GeSe in No. 186 | rev-vdW-DF2 | ΔE relative to Pmma: 41.03 meV per atom
MoCu in Pnma | DFT-LDA (remark: doubtful: it includes the strain energy of another functional's geometry) | ΔE relative to Pmma: 9.34 meV per atom
CrRh in No. 166 | WC (remark: not the ground state; doubtful: it includes the strain energy of another functional's geometry) | ΔE relative to Pmma: 137.4 meV per atom
FeMn in No. 166 | LDA (VWN) (remark: not the ground state; doubtful: it includes the strain energy of another functional's geometry) | ΔE relative to Pmma: 98.96 meV per atom